{"compound": "amorphous HfO2 with 6.7 OH per nm²", "system": "inhibitor layer of butylsilane (bound by SiH3(nBu) + H* → SiC4H11* + H2), 1.19 nm² cell, 0.8 molecules per nm²", "method": "r²SCAN+rVV10", "remark": "one patch of a glass that a learned potential made; this layer may not form", "slab HOMO energy vs. vacuum [eV]": -5.91, "conduction band minimum of the slab relative to vacuum [eV]": -1.62}